crystal & space group & system & functional & surface energy [J/m²] \\
\hline
Cu14MgO16 & P-1 & (101) surface & r2SCAN+U+rVV10 & 1.03 \\